Simulation summary

- Sr<sub>24</sub>Hf<sub>3</sub>ZrO<sub>32</sub> (Pm-3m): r²SCAN incompressibility 94 GPa
- Sr<sub>3</sub>AlSb<sub>3</sub> (Cmce): r2SCAN+rVV10 incompressibility 39 GPa [experiment: bulk modulus 34.2 GPa (speed of sound)]